Calculated properties

rhombohedral Nd7AsBr12 in R-3, no. 148 by r2SCAN+rVV10 -> partial DOS of Nd 5d states at EF per eV and Nd atom 0.42, partial DOS of As 4s states at EF per eV and As atom 0.00, partial DOS of As 4p states at EF per eV and As atom 0.016, partial DOS of Br 4p states at EF per eV and Br atom 0.029
cubic Ir7Fe in Fm-3m, no. 225 by r2SCAN meta-GGA -> 11 component of the elastic stiffness tensor in Voigt notation 560 GPa, 12 component of the elastic stiffness tensor in Voigt notation 238 GPa, 44 component of the elastic stiffness tensor in Voigt notation 252 GPa
K3TeF7 in Cm by r2SCAN meta-GGA -> electron band mass 2.40 m_e
monoclinic InLuI6 in C2, no. 5 by r2SCAN+rVV10 -> calculated band gap Eg 1.9 eV
Pd2Ag6Au in P42/mnm by r2SCAN meta-GGA -> CIE 1976 lightness 80, a* 1, CIELAB b* 5, chroma C* 5
triclinic CuRb3O3 in P-1, no. 2 by r2SCAN with spin–orbit coupling -> spin-orbit-induced spin splitting in the valence band 0.00 meV, valence-band linear Rashba/Dresselhaus spin-splitting coefficient 0.00 eV Å, conduction-band spin splitting 0.00 meV, k-linear conduction-band spin-splitting coefficient 0.00 eV Å
monoclinic Ir8Rh2Ni in C2/m, no. 12 by r2SCAN meta-GGA -> logarithmic volume derivative of the magnetic moment 18.3, bulk modulus −V(∂P/∂V) 340 GPa
orthorhombic Ga9Ni2Y3 in Immm, no. 71 by r2SCAN meta-GGA -> CIE 1976 lightness 79, a* 0.00, CIELAB b* 2, chroma C* 2